DFT results

crystal  symmetry  system  method  theoretical lowest direct bandgap [eV]
GaAlN2  Pna21  (010) surface, 12.6 Å film  r²SCAN  2.985
InAlPAs  Cm  (010) surface, 4.1 Å film  sX-LDA  2.454